Simulation summary

According to transition-state theory on HSE06-D3(BJ)//r2SCAN+rVV10, the reaction RuO4 → RuO4* (in which the surface's Si-N bond parts) at a full inhibitor layer of 1,2,4-triazole (bound by triazole + NH2* → C2H2N3* + NH3; 3.4 per nm²) on non-crystalline Si3N4 with 4.3 surface NH2 and 4.3 surface NH per square nanometer (1.16 nm² surface unit cell, gas-phase pressure of 10 Pa) (remark: not checked against measurements; a structure isn't fully relaxed; from a constrained structure, not a true saddle; its edge-sharing tetrahedra may be unusually reactive; one patch of a glass that a learned potential made; the final products' energy is unknown; the slab has a lower form; with estimated vibrations) has a log10 of the net rate per site in s⁻¹ at 150 °C, ignoring competing reactions of -26.2, a log10 of the net rate per site in s⁻¹ at 250 °C, ignoring competing reactions of -21.0 and a log10 of the net rate per site in s⁻¹ at 350 °C, ignoring competing reactions of -17.5.